DFT results

Calculations on a self-trapped hole in W$_3$Te$_2$Se$_4$ (P$\bar{6}$m2) with r2SCAN+rVV10 (remark: no self-trapped carrier was found) yield a self-trapping energy E$_{ST}$ of 0.00 eV.
With r2SCAN+rVV10, we obtain for a self-trapped electron in LaBi$_3$Te$_6$ (P2$_1$/m) (remark: no self-trapped carrier was found) a self-trapping energy E$_{ST}$ of 0.00 eV.
With DFT-r2SCAN, we obtain for a self-trapped hole in ordered In$_{0.125}$Al$_{0.875}$N (Cm) (remark: no self-trapped carrier was found) a self-trapping energy E$_{ST}$ of 0.00 eV.
With r2SCAN+rVV10, we obtain for a self-trapped hole in double perovskite Cs$_2$NaErCl$_6$ a self-trapping energy E$_{ST}$ of 0.93 eV, an energy level above the valence band maximum of 2.77 eV and a lattice distortion energy of 1.84 eV.
Calculations on a self-trapped hole in sillimanite (Al$_2$SiO$_5$) with DFT-r2SCAN yield a self-trapping energy E$_{ST}$ of 1.06 eV, an energy level above the valence band maximum of 2.68 eV, a lattice distortion energy of 1.62 eV and a migration barrier of 0.54 eV.
Calculations on a self-trapped hole in ZrCuSiAs-type LaZnAsO with DFT-r2SCAN (remark: no self-trapped carrier was found) yield a self-trapping energy E$_{ST}$ of 0.00 eV.
With DFT-r2SCAN, we obtain for a self-trapped hole in MgZn3O4 (Cm) (remark: no self-trapped carrier was found) a self-trapping energy E$_{ST}$ of 0.00 eV.
With DFT-r2SCAN, we obtain for a self-trapped electron in Na$_2$Ge$_3$P$_3$ (C2/m) (remark: no self-trapped carrier was found) a self-trapping energy E$_{ST}$ of 0.00 eV.
With DFT-r2SCAN, we obtain for a self-trapped hole in rock-salt SrO (Fm$\bar{3}$m) a self-trapping energy E$_{ST}$ of 0.36 eV, an energy level above the valence band maximum of 1.32 eV and a lattice distortion energy of 0.96 eV.
With r2SCAN+rVV10, we obtain for a self-trapped electron in Bi$_6$TeO$_{12}$ (R$\bar{3}$) a self-trapping energy E$_{ST}$ of 0.57 eV, a trap level below the conduction band edge of 1.64 eV and a lattice distortion energy of 1.07 eV.
Calculations on a self-trapped hole in open-framework Si (Si24) with DFT-r2SCAN (remark: no self-trapped carrier was found) yield a self-trapping energy E$_{ST}$ of 0.00 eV.
With DFT-r2SCAN, we obtain for a self-trapped electron in ordered Hg$_{0.5}$Zn$_{0.5}$S (Cm) (remark: no self-trapped carrier was found) a self-trapping energy E$_{ST}$ of 0.00 eV.
Calculations on a self-trapped electron in Lu$_2$Sn$_2$O$_7$ (Fd$\bar{3}$m) with DFT-r2SCAN (remark: no self-trapped carrier was found) yield a self-trapping energy E$_{ST}$ of 0.00 eV.
Calculations on a self-trapped hole in ordered Mg$_{0.75}$Zn$_{0.25}$Te (P$\bar{4}$3m) with r2SCAN+rVV10 (remark: no self-trapped carrier was found) yield a self-trapping energy E$_{ST}$ of 0.00 eV.
With DFT-r2SCAN, we obtain for a self-trapped hole in O3-NaRhO$_2$ a self-trapping energy E$_{ST}$ of 0.13 eV, an energy level above the valence band maximum of 0.32 eV and a lattice distortion energy of 0.19 eV.
Calculations on a self-trapped hole in Sr$_2$VN$_3$ (C2/c) with DFT-r2SCAN (remark: no self-trapped carrier was found) yield a self-trapping energy E$_{ST}$ of 0.00 eV.
With r2SCAN+rVV10, we obtain for a self-trapped hole in sulvanite-type Cu3VTe4 (P-43m) (remark: no self-trapped carrier was found) a self-trapping energy E$_{ST}$ of 0.00 eV.
With DFT-r2SCAN, we obtain for a self-trapped electron in Zr$_5$Ti$_7$O$_{24}$ (Pc) a self-trapping energy E$_{ST}$ of 0.54 eV, a trap level below the conduction band edge of 1.31 eV, a lattice distortion energy of 0.77 eV and a migration barrier of 0.24 eV.
With DFT-r2SCAN, we obtain for a self-trapped electron in cotunnite HfO$_2$ (Pnma) (remark: no self-trapped carrier was found) a self-trapping energy E$_{ST}$ of 0.00 eV.
Calculations on a self-trapped hole in SrCaNF (R3m) with DFT-r2SCAN yield a self-trapping energy E$_{ST}$ of 0.49 eV, an energy level above the valence band maximum of 1.12 eV and a lattice distortion energy of 0.63 eV.
With DFT-r2SCAN, we obtain for a self-trapped electron in Mg2CdO3 (P-3m1) (remark: no self-trapped carrier was found) a self-trapping energy E$_{ST}$ of 0.00 eV.
Calculations on a self-trapped electron in Bi14Mo5O36 (C2) with DFT-r2SCAN yield a self-trapping energy E$_{ST}$ of 0.77 eV, a trap level below the conduction band edge of 1.66 eV and a lattice distortion energy of 0.89 eV.
With r2SCAN+rVV10, we obtain for a self-trapped electron in LaSbS$_2$Br$_2$ (P2$_1$/c) a self-trapping energy E$_{ST}$ of 0.49 eV, a trap level below the conduction band edge of 1.43 eV, a lattice distortion energy of 0.94 eV and a migration barrier of 0.35 eV.
Calculations on a self-trapped electron in ScInTe3 (Cmc21) with r2SCAN+rVV10 (remark: no self-trapped carrier was found) yield a self-trapping energy E$_{ST}$ of 0.00 eV.